DFT results

Cs₈NiPt₃As₈ in C2/m, (100) surface, slab: large by the study of adsorption in HSE06+D4 (starting from r2SCAN's structures) → energy of adsorption of CO from the D4-corrected HSE06 hybrid functional -0.69 eV
CaZn₂P₂ in P3̄m1, (0001) surface by the study of adsorption in HSE06+D4 (starting from r2SCAN's structures) → energy of adsorption of CO from the D4-corrected HSE06 hybrid functional -0.30 eV
Na8Au2Te5Cl30 in P-1, (001) surface, slab: large by the study of adsorption in HSE06+D4 (starting from r2SCAN+rVV10's structures) → energy of adsorption of CO from the D4-corrected HSE06 hybrid functional -0.75 eV
β-Hg₂MoO₄ in P2₁/c, (102) surface by the study of adsorption in HSE06+D4 (starting from r2SCAN+rVV10's structures) → energy of adsorption of CO from the D4-corrected HSE06 hybrid functional -0.20 eV